Simulation summary

| Formula | Space group | System | Theory | Result |
|---|---|---|---|---|
| CoTl2LiCl6 | #225 | - | HSE06 | theoretical band gap 2.4 eV |
| Al3Ru2La2 | #199 | (110) surface | r²SCAN | surface energy 0.6 J/m² |